Computed values

YCo2BGe (I4mm), (100) surface, 5.6 Å film by vdW-DF3-opt1 (remark: doubtful: it includes the strain energy of another functional's geometry) -> specific surface energy 2.31 J/m^2
Y2CrMoCSi2 (Cm), (010) surface, 9.3 Å film by PBEsol -> specific surface energy 2.32 J/m^2